Calculated properties

crystal; theory; remark; E(S = 1/2) − E(S = 3/2) [kJ/mol]
gaseous Ru(CH3CH2O)F4; PW6B95-D3(BJ)//ωB97X-D3(BJ); -; 36.0
gaseous Ir(CH3O)3F3; PW6B95-D3(BJ)//ωB97X-D3(BJ); "the doublet is spin-contaminated, so the true gap may be twice this; strong spin-orbit coupling is left out"; 14.1